## cubic NbO [Pm-3m], hydrogen incorporated on the oxygen sublattice (HO), 1 in every 12 substituted
SevenNet-0 (machine-learned potential) results
substitution energy: 5.09 eV